DFT results

Dy2O3 (Ia-3), Ga on Dy's site, on the 8a site with 6 O neighbours at a mean 2.28 Å by DFT-r2SCAN -> number of unpaired non-4f electrons (q = +2) 0.0, number of unpaired non-4f electrons (q = +1) 1, number of unpaired non-4f electrons (q = 0) 0.0, number of unpaired non-4f electrons (q = -2) 0.0